First-principles data

[LDA] monoclinic (P21/c) Hf0.5Zr0.5O2 with Ba on 3.12% of the cation sites and compensating vacancies on 1.56% of the O sites, clamped to the polar phase's (001) plane at +1% biaxial strain, in its own lowest orientation, one quasi-random Zr16Hf15BaO63 cell (remark: not checked against measurements): shortest axis of the pseudocubic unit cell = 5.049 Å, intermediate pseudocubic lattice parameter = 5.191 Å, longest pseudocubic lattice constant = 5.269 Å
[LDA] Gd-doped monoclinic ZrO2 (P21/c) with Gd on 6.25% of cation sites and charge-compensating vacancies on 1.56% of O sites, zero external stress, random alloy modelled by one Zr30Gd2O63 SQS (remark: not checked against measurements): shortest axis of the pseudocubic unit cell = 5.127 Å, intermediate pseudocubic lattice parameter = 5.186 Å, longest pseudocubic lattice constant = 5.275 Å